compound, symmetry, system, observed, functional, remark, average electron effective mass [m_0]
AgCuCl2, R3m, -, -, DFT (PBEsol), -, 0.24
Ge2Sc2S2Te3, Cm, at p = 6 GPa, -, DFT (PBE), doubtful: the gap is so narrow that the bands may be inverted, 0.47
KLaSn2O6, Amm2, "+2% biaxial strain parallel to (010), zero out-of-plane strain", -, DFT (PBE), -, 0.17
LuInGa2O6, P-3m1, -, -, DFT (PBEsol), -, 0.27
orthorhombic perovskite sodium zinc fluoride, -, +1.5% (001) biaxial strain, -, DFT (PBEsol), -, 0.48
Mo3WTe8, Imm2, "+2% biaxial strain in the (010) plane, other dimensions held", -, rev-vdW-DF2, doubtful, 0.80
orthorhombic perovskite magnesium metagermanate, -, -, -, DFT (PBEsol), -, 0.38
cubic barium titanium oxide, Pm-3m, [110] axis strained uniaxially by -0.5%, BaTiO3 (P4mm): electron mass 6.5 m_e (n-type), vdW-DF-cx, -, 0.56
Y3BiO4Se2, Amm2, "+1% biaxial strain parallel to (010), zero out-of-plane strain", -, DFT (PBEsol), doubtful, 0.95
tetragonal lithium indium oxide, -, -3% (001) biaxial strain, -, PBEsol+D3(BJ), -, 0.28
Cs2HgS2O6, R-3m, -, -, DFT (PBEsol), -, 0.44
WMoO4, Cm, at p = 4 GPa, -, DFT (LDA), doubtful, 0.64
Ge3SiO8, C2/m, [001] axis strained uniaxially by -2.4%, -, rev-vdW-DF2, -, 0.29
SrPbTi2O6, P4/mmm, -2% (001) biaxial strain, -, DFT (PBE), doubtful, 0.64
Zn2SeTe, P3m1, -, -, DFT (PBEsol), -, 0.09
cesium silver indium chloride double perovskite, Fm-3m, -, -, DFT (PBEsol), -, 0.26
VSeTe, -, "isolated sheet, uniaxial Δa/a0 = +3% at fixed transverse dimensions, with a the shortest lattice vector", -, DFT (PBE), doubtful: the gap is so narrow that the bands may be inverted, 0.55
Ge4SSeTe2, Pm, -, -, DFT (LDA), doubtful: the gap is so narrow that the bands may be inverted, 0.24
InAl4P2As3, R3m, [0001] axis strained uniaxially by +1%, -, PBE+D3(BJ), -, 0.36
tin(IV) sulfide (SnS2), I-42d, shear strain of +3.6% between the [001] and [110] directions, -, revPBE, -, 0.31
W2Mo2S7Se, Cm, "+2.4% biaxial strain parallel to (100), zero out-of-plane strain", -, GFN1-xTB (tight binding), -, 0.78
SrCaGaTaO6, I-4, +1.2% biaxial strain in the (001) plane, -, DFT (PBEsol), doubtful, 2.00
W3MoO12, P4/mmm, -, -, DFT (PBEsol), doubtful: the gap is so narrow that the bands may be inverted, 0.21
CdSnGe2O7, C2, -, -, DFT (PBEsol), -, 0.24
CdZnSnO4, Pmma, "+1.6% biaxial strain parallel to (001), zero out-of-plane strain", -, DFT (PBE), -, 0.13
GaB7N6P2, Cm, at p = 1.5 GPa, -, PBE+D4, -, 0.62
GeTi3O8, Immm, -, -, r2SCAN+rVV10, -, 0.93
SnGeF8, C2/m, -, -, r2SCAN+rVV10, -, 0.59
In4Se3S, -, isolated sheet, -, LAK, -, 0.23
GeWO5, I4mm, -, -, DFT (PBEsol), doubtful, 1.07
GaAl6Sb7, I-4m2, +0.5% (001) biaxial strain, -, DFT (PBEsol), -, 0.14
orthorhombic strontium zirconium oxide, Pnma, -, -, DFT (PBEsol), -, 0.67